{"formula": "SmSb2O4Br", "sg": "P4/mmm", "xc": "PBEsol", "density [g/cm³]": 6.886, "mean distance to the nearest neighbour [Å]": 2.341, "lattice constant a [Å]": 3.802, "lattice constant c [Å]": 8.974, "mean distance from the Sb site to its 4 nearest neighbours [Å]": 2.164}
{"formula": "BeCdSe2", "sg": "Pmn21", "xc": "PBEsol", "static permittivity": 10.0}